Computed values

| compound | space group | theory | result |
|---|---|---|---|
| EuPbTeO6 | No. 149 | r2SCAN | magnetic moment 0.00 Bohr magnetons per atom |
| petříčekite (copper diselenide) | - | r2SCAN | interband contribution to ε2 at 0.5 eV 14; interband contribution to ε2 at 0.75 eV 18; interband contribution to ε2 at 1 eV 11; interband contribution to ε2 at 1.25 eV 6.5; interband contribution to ε2 at 1.5 eV 4.7; interband contribution to ε2 at 2 eV 6.0 |
| β-Y2NCl3 | No. 12 | r2SCAN shifted to the HSE06 gap | long-wavelength refractive index 1.96; electronic part of the relative permittivity (εel) 3.84; 589 nm refractive index 2.01; birefringence in the long-wavelength limit 0.056; Δn(589 nm) 0.064; Abbe number Vd 27 |
| InNa2O2F | No. 59 | HSE06 | calculated minimum direct band gap 3.60 eV; calculated band-gap energy (incl. SOC) 3.60 eV |
| C10H10V | P21/c | r2SCAN+rVV10 | average Bader volume per V atom 14.1 Å3; average Bader volume per C atom 11.5 Å3; average Bader volume per H atom 6.6 Å3 |
| TiSi2-type Al2Ru | - | r2SCAN | band gap pressure coefficient 2.0 meV/GPa; calculated dE_g/d ln V -0.37 eV; calculated direct band gap deformation potential ∂Eg,dir/∂ln V -1.75 eV; inverse volume compressibility 183 GPa |
| GaPt2Sc6 | No. 71 | r2SCAN | enthalpy of formation -0.81 eV per atom |
| PtPd2Sr2 | No. 71 | r2SCAN | C11 149 GPa; C12 76.2 GPa; C13 34.1 GPa; C22 133 GPa; C23 42.2 GPa; C33 109 GPa |
| PdSrBa | No. 74 | r2SCAN | calculated VBM–CBM gap 0.00 eV |
| NbRb5S4F2 | No. 38 | r2SCAN+rVV10 | m*_DOS (electrons) 2.8 m₀; effective DOS Nc (T = 300 K) 1.2e+20 per cm³; energy offset of the second conduction band from the first 0.00 eV; hole effective mass mh* 6.8 m₀; effective hole mass for density of states calculations 8.4 m₀; VB effective density of states at 300 K 6.1e+20 per cm³ |
| UPa6N12 | No. 148 | r2SCAN | n(Pa 6d) per atom summed over filled states 1.9; DOS-weighted average of E − E_VBM over occupied Pa 6d states -2.85 eV; n(Pa 5f) per atom summed over filled states 1.5; DOS-weighted average of E − E_VBM over occupied Pa 5f states -1.24 eV; n(U 6d) per atom summed over filled states 1.9; DOS-weighted average of E − E_VBM over occupied U 6d states -2.91 eV |
| Cr4W | No. 87 | r2SCAN | closest Cr–Cr contact distance 2.58 Å; minimum W–Cr interatomic distance 2.59 Å |
| Ca6Zn5Al | Cmmm | r2SCAN | C11 74.6 GPa; C12 6.3 GPa; C13 29.3 GPa; C22 75.8 GPa; C23 28.4 GPa; C33 54.0 GPa |
| YNi12B6 | R-3m | r2SCAN | energy width ΔE of the hyperbolic window 0.00 eV; average interband dielectric loss factor ε″ over the 800–2500 nm band 44 |
| InAgSc | No. 194 | r2SCAN | C11 165 GPa; C12 66.7 GPa; C13 46.4 GPa; C33 109 GPa; C44 33.5 GPa |
| NpY3Tl4S8 | No. 166 | r2SCAN+rVV10 shifted to the HSE06 gap | calculated blueshift of the absorption onset from the bandgap 0.19 eV; direct absorption edge (α = 10 μm⁻¹) 2.90 eV; direct contribution to the absorption coefficient at 589 nm 0.022 per μm; ideal solar cell efficiency for a 0.5 μm thick absorber with direct absorption only 16.2 % |
| Tl2SrV2O7 | R32 | r2SCAN shifted to the HSE06 gap | direct absorption edge (α = 1 μm⁻¹) 3.93 eV; calculated blueshift of the absorption onset from the bandgap 0.51 eV; direct absorption edge (α = 10 μm⁻¹) 4.24 eV; direct contribution to the absorption coefficient at 589 nm 0.00 per μm; ideal solar cell efficiency for a 0.5 μm thick absorber with direct absorption only 0.3 % |
| FeCoAl12 | Amm2 | r2SCAN | Fe 3d contribution to N(EF) in states per eV per Fe atom 0.82; Co 3d contribution to N(EF) in states per eV per Co atom 0.55; Al 3p contribution to N(EF) in states per eV per Al atom 0.16 |
| Zn2Mo | No. 227 | r2SCAN | interband contribution to ε2 at 0.5 eV 56; interband contribution to ε2 at 0.75 eV 31; interband contribution to ε2 at 1 eV 36; interband contribution to ε2 at 1.25 eV 38; interband contribution to ε2 at 1.5 eV 28; interband contribution to ε2 at 2 eV 25 |
| In3Pt2NiMg3 | No. 189 | r2SCAN | Ni quadrupolar coupling magnitude 12.2 MHz; Ni NQR frequency ν_NQR (highest line) 6.08 MHz; In-site Vzz -7.35 ×10²¹ V/m²; In-site field-gradient asymmetry parameter 0.47; In quadrupolar coupling magnitude 137 MHz; In NQR frequency ν_NQR (highest line) 22.5 MHz |
| Au3In2Si | Cmcm | r2SCAN | unscreened plasma energy of the conduction electrons 5.70 eV; unscreened plasma energy (minimum over polarisation directions) 5.51 eV; lowest plasmon energy 10.60 eV; plasmonic quality factor −ε1/ε2 at 633 nm 0.77; solar absorptance at zero transmittance 24 %; luminous transmittance T_lum for a 10 nm thin film 18 % |
| VTe5 | Cmcm | r2SCAN+rVV10 | C11 78.3 GPa; C12 6.8 GPa; C13 27.1 GPa; C22 29.7 GPa; C23 5.6 GPa; C33 77.8 GPa |
| Ag2CaSr | No. 123 | r2SCAN | V/N 27.3 Å^3/atom |
| Ru2MnTa | No. 225 | r2SCAN | L* 79; a* -1; b* coordinate in CIELAB colour space -2; colour coordinate C* (CIELAB) 2 |
| RhPt2ZnO6 | No. 65 | r2SCAN | energy width ΔE of the hyperbolic window 0.94 eV; average interband dielectric loss factor ε″ over the 800–2500 nm band 2.1 |
| BaTiSeS2 | P4/mmm | HSE06 | calculated minimum direct band gap 0.45 eV; calculated band-gap energy (incl. SOC) 0.17 eV; calculated direct band gap with SOC 0.38 eV |
| NiTlIO6 | No. 149 | r2SCAN | maximum local spin magnetic moment μ_spin within a sphere 1.62 μB |
| Re2MgBa4O12 | No. 160 | r2SCAN | E_above_hull 0.0 meV atom⁻¹; cohesive energy per atom 5.75 eV per atom; calculated density 6.95 g/cc; formation energy with SOC -2.637 eV per atom |
| Ti2CaTeO8 | No. 12 | HSE06 | calculated VBM–CBM gap 3.69 eV |
| RhK3Cl6 | No. 14 | r2SCAN+rVV10 | enthalpy of formation -1.78 eV per atom |
| GaZnNi2 | No. 123 | r2SCAN | interband contribution to ε2 at 0.5 eV 25; interband contribution to ε2 at 0.75 eV 14; interband contribution to ε2 at 1 eV 10; interband contribution to ε2 at 1.25 eV 11; interband contribution to ε2 at 1.5 eV 13; interband contribution to ε2 at 2 eV 11 |
| orthorhombic BaH4P2O8 | - | HSE06 | calculated VBM–CBM gap 7.57 eV |